Simulation summary

Crystal; Space group; Case; Functional; Electron affinity [eV]
zinc carbodiimide; I-42d; (110) surface, 9.3 Å slab; DFT (PBEsol); 2.95